Computed values

| Compound | Space group | Theory | Remark | Result |
|---|---|---|---|---|
| Zn2Sn2SbP3 | C2 | G0W0 from r2SCAN (with r2SCAN's spin-orbit coupling added) | - | calculated least direct gap by G0W0 with spin-orbit coupling 1.01 eV; calculated excess of the least direct gap over the band gap by G0W0 with spin-orbit coupling 0.00 eV |
| α-strontium metatantalate | - | hybrid DFT (HSE06) | without LO-TO splitting | top optical phonon 926 cm⁻¹ |